aqueous-phase HCl attack that cleaves the Ge–O bond of the Ge-silicate model cluster GeF3-OSi(OH)3, 1 M pre-complexed etchant, +3 explicit H2O, associative route; r²SCAN-D4/SMD//B3LYP-D4 (remark: this method missed its lab check); ΔG of TS5 (Ge–O cleavage) vs. separated reactants at 25 °C: -14.8 kJ/mol; free energy of the product complex with respect to the isolated reactants at 25 °C: -45.8 kJ/mol
aqueous cleavage of the Si-O bond of SiF3-OAl(OH)3⁻ (a cluster model of a silicate of Al) by water (helped by H3PO4), extra explicit waters: 3, etchant: 1 M, mechanism: associative; r²SCAN-D4/SMD//B3LYP-D4 (remark: this method missed its lab check; the vibrations don't confirm a saddle; includes the metal's uptake of water; the metal may hold too few waters; forms with a further bridge, which can be much lower, were left out); ΔG of TS5 (Si–O cleavage) vs. separated reactants at 25 °C: 25.0 kJ/mol
H3PO4-mediated Si–N bond breaking with H3O⁺ participation in the Si(NH2)2F-N(SiH3)2 cluster model of SiN_x in aqueous media, 1 M pre-complexed etchant, +3 explicit H2O, associative route; PBE0-D3(BJ)/SMD//B3LYP-D4 (remark: this method missed its lab check); Gibbs free energy of the fifth transition state (2 H transfers) relative to the separated reactants at 25 °C: -59.8 kJ/mol; ΔG(INT5, adduct) at 25 °C relative to separated reactants: -89.0 kJ/mol; Gibbs energy of the sixth activated complex (Si-N cleavage) minus the summed Gibbs energies of the isolated reactants at 25 °C: -68.2 kJ/mol; free energy of the product complex with respect to the isolated reactants at 25 °C: -96.1 kJ/mol